HSE12s predicts that Mn2RhB2 (Cmmm) (+1.5% shear strain between [010] and [001]) (remark: doubtful) has a strain energy of 0.958 meV/atom and a shear stress τ of 1.827 GPa.